Calculated properties

With HSE06, we obtain for a Ge-for-Ti substitution in cubic Laves phase TiCo₂ (doped with 12.5% germanium) a DOS within ~0.4 eV of E_F of 0.493 states/eV per atom, a spin polarization near E_F of -5.76 %, a total spin moment per cell of 17.57 Bohr magnetons and a maximum spin magnetic moment on a single atom of 1.915 Bohr magnetons.
Calculations on Fe substituting for Ru in Ta3Ru (space group Pm-3n) (1 in 8) with HSE06 yield a DOS within ~0.4 eV of E_F of 0.477 states/eV per atom.
With HSE06, we obtain for a Lu-for-Nb substitution in WC-type niobium(III) nitride (site fraction 1/18) a DOS within ~0.4 eV of E_F of 0.212 states/eV per atom.
Calculations on Nb₅GaSb₂ (space group C2/c) with HSE06 yield a DOS within ~0.4 eV of E_F of 0.397 states/eV per atom.